[DFT (PBE)] Se2Te2TiZr, free-standing 2D crystal, biaxial in-plane strain ε = +1.5%: mean in-plane stress, positive in tension = 0.983 N/m